At the r²SCAN level, an O atom (bonded to 2 In and 1 Ga; 2.78 Å from the defect) at an O vacancy (charge +2; the missing O was bonded to 2 In and 2 Ga; nearest metals In at 2.3 Å, Ga at 2.5 Å, In at 2.6 Å, Ga at 3.0 Å and Ga at 3.3 Å) in amorphous InGaZnO4 of low density (5.53 g/cm³) (remark: such values missed their lab check; a learned potential made the glass) shows a ¹⁷O NMR quadrupolar coupling parameter C_Q of 5.62 MHz and an asymmetry ηQ of the quadrupole coupling tensor of 0.77.

At the optB88-vdW//r²SCAN+rVV10 level, the reaction [C5H7O2]* + Ta(NMe2)5 → NMe2* + [C5H7O2]Ta(NMe2)4* (Ta(NMe2)5 = pentakis(dimethylamido)tantalum) at a full inhibitor layer of acetylacetone (enol) (bound by Hacac → C5H7O2* + ½ H2; 2.7 per nm²), less one molecule per cell, on clean (111) surface of copper (1.48 nm² supercell) (remark: not checked against measurements; a product has no bond to the surface, and might desorb) shows a reaction energy from the separated reactants to the adsorbed products of -2.08 eV.

At the r²SCAN+rVV10 level, the reaction [C2H3O2]* + HfCl4 → Cl* + [C2H3O2]HfCl3* at a full inhibitor layer of acetic acid (bound by AcOH → C2H3O2* + ½ H2; 7.4 per nm²) on clean (110) surface of tungsten (1.48 nm² supercell) (remark: an unconfirmed saddle) shows a qB(reacting W, TS) from Bader charge analysis of 0.36 e, a qB(reacting O, TS) from Bader charge analysis of -1.25 e, a qB(reacting Hf, TS) from Bader charge analysis of 2.49 e and a qB(reacting Cl, TS) from Bader charge analysis of -0.66 e.

At the PBE0-D3(BJ)/SMD//B3LYP-D4 level, aqueous Si-O bond rupture in the Si(NH₂)(OH)₂-OSiH₃ cluster model of Si oxynitride with H₃PO₄ as the etching species (3 added explicit waters, c(etchant) = 1 mol/L, along the associative path) (remark: this method missed its lab check; the change with temperature is unreliable; probably overstates the barrier, as another protonated group would leave first) shows a log10 k (Eyring, per bond, k in s⁻¹, 80 °C, 1 M etchant) of 2.8 and a log10 k (Eyring, per bond, k in s⁻¹, 160 °C, 1 M etchant) of 4.7.